Calculated properties

Q: What does LDA give for P_Ge (site 12 of 12) in SnGe12Si3 in No. 6 (1 out of 24)?
A: The calculated gap between filled and empty levels is 0.000 eV.

Task: estimate the HSE06 result for AuPO4 in No. 15.
Answer: calculated gap between filled and empty levels 3.611 eV

Task: estimate the r²SCAN result for V_Au^{0} in AuSr4N2I in No. 166 (32 atoms per supercell) (remark: doubtful).
Answer: calculated gap between filled and empty levels 0.069 eV

Task: estimate the PBEsol result for Au_Ni (site 2 of 3) in Ni5Ba6O15 in No. 155 (1 out of 5).
Answer: calculated gap between filled and empty levels 0.000 eV

Q: What does r²SCAN give for V_Co^{0} in CrCoMgS4 in No. 74 (28 atoms per supercell)?
A: The calculated gap between filled and empty levels is 0.000 eV.

Task: estimate the N12 result for Bi2SnBa2 in No. 9.
Answer: calculated gap between filled and empty levels 0.000 eV

Q: What does PBE0 give for In8N3As5 in No. 25?
A: The calculated gap between filled and empty levels is 0.000 eV.

Q: What does HSE06 give for Nb_Ta (site 1 of 3) in a sheet of Ta5S8 (1 out of 10)?
A: The calculated gap between filled and empty levels is 0.000 eV.

Q: What does rVV10 give for ZrHf3Se5Te3 in No. 1?
A: The calculated gap between filled and empty levels is 0.000 eV.

Task: estimate the optB86b-vdW result for V_Sn^{0} (site 2 of 2) in SnSi3Ge4 in No. 6 (32 atoms per supercell).
Answer: calculated gap between filled and empty levels 0.000 eV

Q: What does r2SCAN+D3(BJ)-ATM give for Au_Mg in MgSeO4 in No. 62 (1 out of 8)?
A: The calculated gap between filled and empty levels is 1.147 eV.

Task: estimate the DD-RSH-CAM result for Pt_Bi (7-fold site) in NbBiO4 in No. 2 (x_Pt = 25%).
Answer: calculated gap between filled and empty levels 2.569 eV, net spin moment of the cell 1 μB and largest spin moment on one atom 0.524 μB

Task: estimate the PBEsol result for Cl substituting for S (site 5 of 5) in Mg2Pb5S5Se2 in Cm (1 in 15).
Answer: calculated gap between filled and empty levels 0.000 eV

Task: estimate the r²SCAN result for V substituting for Hf in LuScHfO5 in Cmc21 (1 in 4).
Answer: calculated gap between filled and empty levels 1.065 eV

Q: What does HSE06 give for Pb_In in TlSe-type GaInTe2 in No. 140 (1 out of 8)?
A: The calculated gap between filled and empty levels is 0.000 eV.

Q: What does PBEsol give for AgAuCa4N2 in No. 6?
A: The calculated gap between filled and empty levels is 0.000 eV.